We ran r2SCAN+rVV10 on tetrakis(dimethylamido)hafnium adsorbed on a full inhibitor layer of isopropanol (bound by iPrOH → C3H7O* + ½ H2; 3.8 per nm²) on clean Ru(0001) surface (A = 1.57 nm² per cell) and found that its smallest adsorbate–inhibitor H–H separation is 2.16 angstrom, its z-position of the precursor Hf relative to the top heavy atom of the undisturbed layer is 3.7 angstrom and its sum of the Bader net atomic charges over the adsorbed molecule is 0.02 e.